With DD-PBE0 on HSE06 geometries, we obtain for V_O in alpha-aluminum(III) oxide (charge -1, spin 1/2, about C1 symmetry, nucleus: Al with 3 O at 1.92 to 2.03 Å, 2.68 Å from the atom with the most spin) (remark: this charge is never the stable one) a quadrupole coupling eQVzz/h of ²⁷Al of 11.7 MHz and a net spin on the atom (in its Voronoi cell) of 0.220 electrons.

Calculations on the (V_N + V_Al) complex in w-aluminium nitride (charge +1, spin 1/2, about C1 symmetry, nucleus: Al with 4 N at 1.87 to 1.89 Å, 1.88 Å from the atom with the most spin) with HSE06 yield a quadrupole coupling eQVzz/h of ²⁷Al of 3.53 MHz, a field-gradient asymmetry η of 0.44, a net spin on the atom (in its Voronoi cell) of 0.005 electrons, a net s spin on the atom (in its PAW sphere) of -0.003 electrons, a net p spin on the atom (in its PAW sphere) of -0.004 electrons and a net d spin on the atom (in its PAW sphere) of 0.005 electrons.